Simulation summary

HSE06 gives Ca3Gd4O9 (space group R3, No. 146) a computed widest gap near the Fermi level of 4.978 eV, a computed gap between filled and empty levels of 4.978 eV and a largest spin moment on one atom of 6.923 μB.